DFT results

Calculations on Cu2CaSi (space group P2_1/c) with r2SCAN, at 300 K with vibrations yield a r2SCAN volume at 300 K including vibrational effects of 16.83 Å3/atom.
With HSE06, we obtain for ZnAg3F6 (space group P2_1/c) a theoretical band gap Eg of 1.58 eV.